When MoO2Cl2 adsorbed on a full inhibitor layer of 3-hexyne (bound by hexyne + H* → C6H11*; 2.5 per nm²), less one molecule per cell, on amorphous HfO₂ with 6.7 OH/nm² (1.19 nm² supercell) is calculated with transition-state theory on r2SCAN+rVV10 (remark: not checked against measurements; one patch of a glass that a learned potential made; with estimated vibrations), the Arrhenius Ea for molecular desorption at 400 °C is 0.90 eV, the log10 of the frequency factor for molecular desorption in s⁻¹ at 400 °C is 17.9, the log10 k_des (k_des in s⁻¹) for desorption of the intact molecule at 250 °C is 9.2, the log10 k_des (k_des in s⁻¹) for desorption of the intact molecule at 400 °C is 11.2 and the log10 k_des (k_des in s⁻¹) for desorption of the intact molecule at 550 °C is 12.4. When HfI4 adsorbed on a full inhibitor layer of aniline (bound by aniline → C6H6N* + ½ H2; 2.7 per nm²) on W(110) (clean surface) (1.48 nm² supercell) is calculated with transition-state theory on optB88-vdW//r2SCAN+rVV10 (remark: not checked against measurements; with estimated vibrations), the Arrhenius Ea for molecular desorption at 250 °C is 0.98 eV, the log10 k_des (k_des in s⁻¹) for desorption of the intact molecule at 150 °C is 7.2, the log10 k_des (k_des in s⁻¹) for desorption of the intact molecule at 250 °C is 9.4 and the log10 k_des (k_des in s⁻¹) for desorption of the intact molecule at 350 °C is 10.9.